Calculated properties

cesium neptunium oxide (CsNpO4) (P21/c) was studied in r2SCAN, where its ΔEf equals -2.6 eV per atom.

rubidium magnesium gallium fluoride (RbMgGaF6) (Imma) was studied in r2SCAN, where its ΔEf equals -3.3 eV per atom.

Within r2SCAN, strontium silver nitride (Sr6Ag3N) (P21/c) is found to have a ΔEf of -0.3 eV per atom.

Within r2SCAN, AcBiCd2O6 (R3) is found to have a ΔEf of -1.8 eV per atom.

rubidium radium iridium oxide (RbRa2IrO6) (P21/c) was studied in r2SCAN, where its ΔEf equals -1.8 eV per atom.

francium protactinium selenide (Fr3PaSe4) (Cmmm) was studied in r2SCAN+rVV10, where its ΔEf equals -1.5 eV per atom.

the Zn-Ga compound ZnGa15 (P-6m2) was studied in r2SCAN, where its ΔEf equals 0.2 eV per atom.

Within r2SCAN, tungsten manganese boride (WMnB) (Pmma) is found to have a ΔEf of -0.3 eV per atom.